Within r2SCAN+rVV10, t-PbTiO<sub>3</sub>(001) (space group P4mm) between Co-terminated CoAl(001) electrodes in short circuit (16 cation planes thick, ending in TiO2 below and PbO above, CsCl-type CoAl strained to fit the film, abrupt single-domain model, polarized away from the top interface, planes counted from the interface that the polarization points away from) (remark: not checked against measurements) is found to have a N(E<sub>F</sub>) in cation plane 7 of 6e-05 per eV per cation, a N(E<sub>F</sub>) in cation plane 8 of 0.0011 per eV per cation, a N(E<sub>F</sub>) in cation plane 9 of 0.00039 per eV per cation, a N(E<sub>F</sub>) in cation plane 10 of 0.034 per eV per cation, a N(E<sub>F</sub>) in cation plane 11 of 0.0018 per eV per cation and a N(E<sub>F</sub>) in cation plane 12 of 0.20 per eV per cation.

Within ωB97M-V//r2SCAN+rVV10, the etch step *HfF4 + HCl(g) → *HfF4-Cl + H (on 1 O), where Cl is shared with Hf (HCl splitting its H-Cl bond) on amorphous HfO2 with 6.7 F per nm² (at a site where one Hf atom starts bonded to O at 1.96, O at 2.03, O at 2.03, F at 2.16, F at 2.18, F at 2.25, F at 2.43 Å, 1.19 nm² cell) (remark: not checked against measurements; a barrierless path may exist; a higher saddle may lie on the way; one patch of a glass that a learned potential made; one site of one small amorphous model; the saddle covers only a later part of the step; the saddle may be that of another motion; the surface is metastable, as it has a lower form) is found to have a forward activation energy, relative to the initial state (IS) of 0.50 eV and an apparent activation barrier relative to the separated reactants of -0.58 eV.

Within HISS, an Al vacancy near the heterointerface of Al<sub>0.25</sub>Ga<sub>0.75</sub>N grown pseudomorphically on GaN(0001) (6.1 Å inside Al<sub>0.25</sub>Ga<sub>0.75</sub>N, measured from interface 2 with the N-polar (000-1) face of GaN, bonded to 4 N) (remark: one site in one model; a metastable level in HSE06; the defect moves or rebonds away from this site; the same calculation in HSE06 missed its lab check) is found to have a thermodynamic charge transition level ε(+3/+2) referenced to the GaN valence band maximum of 1.55 eV.

Within harmonic transition-state theory on RPBE//rev-vdW-DF2, CH<sub>3</sub>CO* → CH<sub>3</sub>* + CO* on Rh(100) is found to have a base-10 logarithm of the forward reaction rate constant in s⁻¹ at 200 °C of 2.1, a base-10 logarithm of the forward reaction rate constant in s⁻¹ at 300 °C of 4.1, a base-10 logarithm of the forward reaction rate constant in s⁻¹ at 400 °C of 5.5 and a log10 k<sub>b</sub> (s⁻¹ per site, unit coverages) at 300 °C of -0.7.

An O atom (bonded to 4 Ga at 1.87 to 2.25 Å) in amorphous Ga<sub>2</sub>O<sub>3</sub> (a-Ga<sub>2</sub>O<sub>3</sub>) (non-defective cell, melt-quench realization 5) was studied in HSE06 on r2SCAN geometries (remark: such values missed their lab check; a learned potential made the glass), where its electric quadrupole coupling constant C_Q of the O-17 nucleus equals 4.38 MHz.

The band of the bend of CH bonded to two C and Ru (mixed with the C-C stretch of CH bonded to two C and Ru; the 3rd highest in wavenumber of 5 such; 3 modes per cell) at the reacting site after the step O-H* + Ru(EtCp)2 → O-Ru(EtCp)* + EtCpH on surface-hydroxylated α-Al<sub>2</sub>O<sub>3</sub>(0001) with bridge-bonded OH at an areal density of 15.3 nm⁻² (computational cell 1.4 nm² in area) was studied in DFT (PBEsol) (remark: not checked against measurements; the product may have lower forms; rough, from few k-points), where its IR band intensity per simulation cell (sum over both field directions parallel to the surface) equals 19 km/mol.

A fluorine atom occupying an oxygen lattice site paired with a silicon atom occupying a lanthanum lattice site in hexagonal lanthanum(III) oxide (space group No. 164) (charge +1, spin 1/2, on the O site with 6 La at a mean 2.73 Å, about C1 symmetry, nucleus: La with 7 O at 2.34 to 2.79 Å, 3.85 Å from the atom with the most spin) was studied in DD-PBE0 on HSE06 geometries (remark: this charge is never the stable one; the cell is far too small for this state), where its Voronoi spin population of the atom equals 0.005 electrons.

an Au atom dissolved interstitially in amorphous HfO<sub>2</sub> (in the +3 charge state, mean over the most stable site of each cell) was studied in r2SCAN meta-GGA (remark: a learned potential made the glass), where its net atomic charge of Au from Bader analysis equals 1.15 e and its net magnetic moment (spin) equals 0.0 μ_B.

An O vacancy (charge +1; the missing O was bonded to 2 Ga and 1 Zn; nearest metals Ga at 1.7 Å, Zn at 2.3 Å, Ga at 3.1 Å, Ga at 3.3 Å and Ga at 3.4 Å) in amorphous Ga-Zn oxide (Ga:Zn = 2:1) was studied in HSE06 on r2SCAN geometries (remark: not checked against measurements; a learned potential made the glass; it may ionize in a larger cell; this form is never the stable one in HSE06), where its overall ESR hyperfine broadening from In, Ga and H nuclei (standard deviation σ) equals 123.2 mT, its residual In, Ga and H hyperfine-induced ESR width without the dominant nucleus (SD of the full spectrum about its centre) equals 3.7 mT and its participation ratio (PR) of the spin density as a fraction of a roughly 170-atom cell equals 0.023.

Diffusion of interstitial germanium in dimolybdenum nitride (space group No. 141) was studied in r2SCAN meta-GGA, where its QTAIM charge of Ge in the ground-state configuration equals -0.59 e, its Ge magnetic moment in the lowest-energy configuration equals 0 μ_B, its defect-induced volume change upon relaxation, lowest-energy state equals 18.8 Å³, its minimum Ge-Mo distance in the ground state equals 2.32 Å and its minimum Ge-N distance in the ground state equals 2.89 Å.

a single F adatom on 1L-MoSe<sub>2</sub> was studied in DFT (PBEsol) (remark: not checked against measurements), where its E<sub>ads</sub> (vs. isolated atom, negative = bound) equals -2.078 eV.

Diffusion of interstitial platinum in quartz-type germanium oxide (path: the lowest for long-range travel along one line, charge +2) was studied in r2SCAN meta-GGA (remark: not checked against measurements), where its activation barrier for hopping equals 1.04 eV.

the vapor-phase oxidative addition (OA) step MoBr<sub>4</sub> + CH<sub>3</sub>CH<sub>2</sub>I → Mo(C<sub>2</sub>H<sub>5</sub>)Br<sub>4</sub>I was studied in ωB97X-D3(BJ), where its Hirshfeld charge at the Mo center of the product equals 0.53 e.

Within r2SCAN with HSE06 band edges, a palladium atom occupying a magnesium lattice site in MgO<sub>2</sub>Zn (space group No. 26) (chemically ordered alloy) (remark: a further charge may be stable) is found to have a most positive stable charge of 2 e and a lowest stable net charge of -1 e.

Within HSE06-D3(BJ)//r2SCAN+rVV10, the reaction GeH3SiH3(g) → GeH2SiH3* + H* (dissociative adsorption) at two bonded surface atoms (bare Ge and bare Ge) on otherwise H-covered Ge(110) (1.36 nm² cell) (remark: r2SCAN+rVV10 missed its lab check on barriers) is found to have an activation barrier relative to the adsorbed state of 0.70 eV, a relative energy of the transition state (zero = separated reactants) of 0.08 eV, a backward reaction barrier of 2.10 eV and an E<sub>a</sub>,overall (largest energy increase from any state to a later one) of 0.70 eV.

Within HSE06-D3(BJ)//r2SCAN+rVV10, the etch step *GaF2 + F2(g) → *GaF2-F + F (on 1 P), where F is shared with Ga (F2 splitting its F-F bond; once the site has reacted with 2 F2) on adsorbate-free GaP(110) (simulation box with 1.25 nm² in-plane area) (remark: not checked against measurements; a barrierless path may exist; a higher saddle may lie on the way; a lower path may exist; a surface atom is also pulled from its site; the molecule first splits at other atoms; the saddle covers only a later part of the step; the saddle covers only part of the step) is found to have a ΔE‡_rev of 0.08 eV.

One He atom in non-crystalline Hf<sub>2</sub>Si<sub>2</sub>O<sub>5</sub>N<sub>2</sub> (at one cell's bottleneck, in a ring of 3 Hf, 2 Si, 2 N and 3 O atoms, centred 1.93 Å from the nearest atom of the undisturbed glass, closest contact He to O 2.08 Å) was studied in r2SCAN on r2SCAN+rVV10 geometries (remark: not checked against measurements; a learned potential made the glass), where its permeation barrier (highest point on the lowest-barrier path through the glass, relative to the free gas) equals 0.90 eV and its E<sub>TS</sub> − E<sub>min</sub> for diffusion (TS: highest point of the easiest path through the glass, min: lowest-energy site) equals 0.86 eV.

the reaction Si<sub>3</sub>H<sub>8</sub>* + Cl* → SiH<sub>3</sub>SiH<sub>2</sub>SiH<sub>2</sub>* + HCl* on Si-terminated tetragonal WSi<sub>2</sub>(112) precovered with 8.0 Cl per nm² (slab area 1.24 × 10⁻¹⁴ cm² per cell) was studied in r2SCAN+rVV10//rev-vdW-DF2 (remark: not checked against measurements; the surface itself rearranges; the layer rearranges into a lower form than its reference; the layer has a lower arrangement that the search missed; may include a further rebuilding of the surface), where its Δ<sub>r</sub>E for separately adsorbed species equals 1.08 eV.

The band of the wag of SiH2 bonded to C and Ge (mixed with the rock of CH3 bonded to Si; Si-C stretch of CH3 bonded to Si; one mode per cell) at the reacting site after the step SiH3CH3(g) → SiH2CH3* + H* (at two bonded surface atoms (bare Ge and bare Ge)) on otherwise H-covered Si(110) (1.3 nm² cell) was studied in DFT (PBEsol) (remark: the product may have lower forms), where its wave number (harmonic) equals 639 cm^-1.

Within r2SCAN-D4//ωB97X-D3(BJ), the gas-phase dissociative ionization e⁻ + La(OH)(OiPr)2 → La(OiPr)2 + OH⁺ + 2 e⁻ (remark: not checked against measurements) is found to have a thermodynamic threshold (T = 0 K) of 17.93 eV.

Within PBE0-D3(BJ)/SMD//B3LYP-D4, the reaction of HF with the zirconium silicate model compound ZrF<sub>3</sub>-OSi(OH)<sub>3</sub> to break the Zr–O bond under aqueous conditions (3 additional explicit water molecules, 1 M etchant, pathway in which the metal first binds the incoming group) (remark: this method missed its lab check; includes the metal's uptake of water; the metal may hold too few waters; forms with a further bridge, which can be much lower, were left out) is found to have a free energy of the product complex with respect to the isolated reactants at 25 °C of -73.6 kJ/mol.

The reaction Ti* + 4 F* + 3 HCOOH(g) → Ti vacancy + TiF(HCOO)3(g) + 3 HF(g) at a top Ti atom (originally bonded to 4 O and 2 F) on fluorinated anatase TiO2(101), with 10.3 F per nm² (1.16 nm² cell) was studied in RPBE//r2SCAN+rVV10 (remark: r2SCAN+rVV10 missed its lab check on which materials etch), where its ΔE<sub>overall</sub> per atom removed equals 2.98 eV.

Within HSE06-D3(BJ) on r2SCAN+rVV10 geometries, one Se atom on free-standing monolayer 1H-WSe2 with two Se vacancies, one in each face and as close as they can be (remark: r2SCAN+rVV10 missed the one such barrier measured; bonds of the sheet break open; only between two bound sites, not for getting free; assumes that the spin changes freely; leaving the opening costs more; changing places with one of the sheet's atoms may be far easier; partly strain, at r2SCAN+rVV10's lattice constant) is found to have a ΔE‡ for passage through the sheet (from the landing site) of 2.54 eV.

Within HSE06-D3(BJ) on r2SCAN+rVV10 geometries, MoSSe bilayer halfway between AbA BcB and AbA CaC stacking, lower layer Se-Mo-S and upper layer S-Mo-Se from the bottom (under a normal load of 8 GPa, stacking sequence read from the bottom, uppercase = anion) (remark: not checked against measurements; sensitive to the layer spacing, which this method didn't relax) is found to have a GSFE (enthalpy) w.r.t. AbA BcB stacking of 71.92 meV per unit cell.